- N dangling bond with three Ga back bonds close to the interface of HfO2 on (0001) GaN, 1.1 Å into the GaN from interface 2, the N face, (000-1), of GaN against HfO2, total charge +1, reaction: N-H + H on an anion → bare N + H2: HISS + transition-state theory with a kT/h prefactor (remark: one path at one site in one model; the bonds that change differ from those named; may include a change elsewhere in the stack; more than one step, with one saddle converged; a lower spin state wasn't relaxed; not checked against measurements) common logarithm of the forward rate coefficient in s⁻¹, with zero-point correction, at 125 °C -59.8, common logarithm of the forward rate coefficient in s⁻¹, with zero-point correction, at 400 °C -29.9